| Compound | Symmetry | System | Theory | Remark | Result |
|---|---|---|---|---|---|
| monoclinic AlGaTb₂O₆ | P2₁/c, monoclinic | (010) surface plane, against: SiC | HSE06, as a correction to r2SCAN | about 0.5 eV less on a face of like energy; 4f levels left out | IP_HSE06 7.75 eV; electron affinity χ calculated with HSE06 0.89 eV |
| rhombohedral TcZnO₃F₃ | R3, rhombohedral | (112̄0) surface plane | HSE06, as a correction to r2SCAN+rVV10 | - | IP_HSE06 10.07 eV; HSE06 electron affinity of the most stable surface 6.17 eV |
| rhombohedral NbAgO₃ | R3̄, rhombohedral | (0001) surface plane, against: water | HSE06, as a correction to r2SCAN+rVV10 | - | IP_HSE06 6.23 eV; electron affinity χ calculated with HSE06 2.37 eV |
| tetragonal Mo₇MnCa₂Sr₅NaO₃₂ | P4̄, tetragonal | (001) surface plane | HSE06, as a correction to r2SCAN+rVV10 | from the mean of two faces 0.5 eV apart | IP_HSE06 8.29 eV; HSE06 electron affinity of the most stable surface 5.90 eV |
| Bi3B5O12 | Pnma | (001) surface | HSE06, as a correction to r2SCAN+rVV10 | - | IP_HSE06 8.87 eV |
| orthorhombic Ag₂GeTe₂S | Cmc2₁, orthorhombic | (100) surface plane | HSE06, as a correction to r2SCAN+rVV10 | - | IP_HSE06 5.14 eV; HSE06 electron affinity of the most stable surface 4.30 eV |
| rhombohedral WTeO₆ | R3̄, rhombohedral | (011̄2) surface plane | HSE06, as a correction to r2SCAN+U+rVV10 | about 0.5 eV more on a face of like energy | IP_HSE06 9.50 eV; HSE06 electron affinity of the most stable surface 6.05 eV |
| trigonal N₂H₈W₃S₁₃ | P31m, trigonal | (101̄0) surface plane, against: water | HSE06, as a correction to r2SCAN+rVV10 | - | IP_HSE06 5.40 eV; electron affinity χ calculated with HSE06 2.74 eV |
| monoclinic MoWS₄ | Pc, monoclinic | (100) surface plane | HSE06, with the vacuum from r2SCAN+rVV10 | - | IP_HSE06 5.56 eV; electron affinity χ calculated with HSE06 4.08 eV |
| tetragonal AlGeAsO₆ | P4₂nm, tetragonal | (100) surface plane | HSE06, as a correction to r2SCAN+rVV10 | - | IP_HSE06 9.56 eV; HSE06 electron affinity of the most stable surface 5.56 eV |
| monoclinic W₂Nb₂O₁₁ | C2/m, monoclinic | (001) surface plane | HSE06, as a correction to r2SCAN+rVV10 | - | IP_HSE06 9.88 eV; HSE06 electron affinity of the most stable surface 6.63 eV |
| monoclinic GaBiF₈ | C2/m, monoclinic | (100) surface plane | HSE06, as a correction to r2SCAN+rVV10 | - | IP_HSE06 11.59 eV; HSE06 electron affinity of the most stable surface 7.78 eV |
| langasite-type TaGa₃Sr₃Si₂O₁₄ | - | (101̄0) surface plane, against: SiC | HSE06, as a correction to r2SCAN | - | IP_HSE06 8.03 eV; electron affinity χ calculated with HSE06 2.23 eV |
| Mn3PtO4(OH)8 | P-1 | (001) surface | HSE06, as a correction to r2SCAN+rVV10 | the crystal distorts in a learned potential | IP_HSE06 6.98 eV; HSE06 electron affinity of the most stable surface 4.67 eV |
| orthorhombic GaO₂H₂F | P2₁2₁2₁, orthorhombic | (100) surface plane, atoms: as cut, against: InP | HSE06, as a correction to r2SCAN+rVV10 | - | IP_HSE06 9.76 eV; electron affinity χ calculated with HSE06 3.78 eV |
| monoclinic ZnBeAsI | Cc, monoclinic | (010) surface plane, against: water | HSE06, as a correction to r2SCAN+rVV10 | a learned potential puts a cut that couldn't be used 0.08 J/m² lower | IP_HSE06 5.91 eV; electron affinity χ calculated with HSE06 3.12 eV |
| H-type La₂Si₂O₇ | - | (001) surface plane, against: SiC | HSE06, as a correction to r2SCAN | - | IP_HSE06 7.51 eV; electron affinity χ calculated with HSE06 0.93 eV |
| rhombohedral Rh₂S₃O₁₂ | R3̄, rhombohedral | (011̄2) surface plane | HSE06, with the vacuum from r2SCAN+rVV10 | - | IP_HSE06 9.16 eV; HSE06 electron affinity of the most stable surface 5.50 eV |
| triclinic AuZn₄LiSi₄F₃₀ | P1̄, triclinic | (120) surface plane | HSE06, as a correction to r2SCAN | - | IP_HSE06 11.78 eV; electron affinity χ calculated with HSE06 8.16 eV |
| BaMo2O5F4 | P21 | (001) surface | HSE06, as a correction to r2SCAN+rVV10 | - | IP_HSE06 9.17 eV; HSE06 electron affinity of the most stable surface 5.40 eV |
| NaLiCdSiSe4 | Pc | (010) surface, against: water | HSE06, as a correction to r2SCAN+rVV10 | - | IP_HSE06 5.53 eV; electron affinity χ calculated with HSE06 2.75 eV |
| GaClF2 | P-1 | (001) surface | HSE06, as a correction to r2SCAN+rVV10 | - | IP_HSE06 8.84 eV; HSE06 electron affinity of the most stable surface 4.21 eV |
| monoclinic LiTlBa₂Mg₄W₂O₂₄P₄ | C2, monoclinic | (001) surface plane, against: GaN | HSE06, as a correction to r2SCAN+rVV10 | - | IP_HSE06 10.55 eV; electron affinity χ calculated with HSE06 6.51 eV |
| GeNb2MoS6 | P6322 | (0001) surface, against: TiO2 | HSE06, as a correction to r2SCAN | - | IP_HSE06 4.62 eV; electron affinity χ calculated with HSE06 3.58 eV |
| tetragonal Cd₂SiTe₄ | I4̄, tetragonal | (110) surface plane | HSE06, as a correction to r2SCAN+rVV10 | from the mean of two faces 0.3 eV apart; about 0.5 eV less on a face of like energy | IP_HSE06 5.90 eV; electron affinity χ calculated with HSE06 4.00 eV |
| monoclinic TlGaO₄H₂ | P2₁/c, monoclinic | (001) surface plane | HSE06, as a correction to r2SCAN+rVV10 | - | IP_HSE06 7.83 eV; HSE06 electron affinity of the most stable surface 5.06 eV |
| trigonal W₂NaCs₃S₈ | P3̄m1, trigonal | (0001) surface plane, against: water | HSE06, as a correction to r2SCAN+rVV10 | - | IP_HSE06 6.05 eV; electron affinity χ calculated with HSE06 3.15 eV |
| monoclinic GeSi₁₉C₂₀ | Pm, monoclinic | (010) surface plane, against: TiO2 | HSE06, as a correction to r2SCAN+rVV10 | - | IP_HSE06 6.17 eV; electron affinity χ calculated with HSE06 3.11 eV |
| cubic TiNi₂O₄ | Fd3̄m, cubic | (100) surface plane | HSE06, as a correction to r2SCAN+U+rVV10 | about 1.1 eV less on a face of like energy | IP_HSE06 7.66 eV; HSE06 electron affinity of the most stable surface 3.73 eV |
| I-Cu2WS4 | I-42m | (001) surface | HSE06, as a correction to r2SCAN+rVV10 | - | IP_HSE06 6.26 eV; electron affinity χ calculated with HSE06 4.00 eV |
| tetragonal WZn₃O₆ | I4̄2m, tetragonal | (001) surface plane | HSE06, as a correction to r2SCAN+rVV10 | - | IP_HSE06 10.82 eV; HSE06 electron affinity of the most stable surface 7.25 eV |
| monoclinic Li₂CO₃·H₂O | P2₁/c, monoclinic | (101) surface plane | HSE06, as a correction to r2SCAN+rVV10 | about 1.0 eV less on a face of like energy | IP_HSE06 7.74 eV; HSE06 electron affinity of the most stable surface 0.28 eV |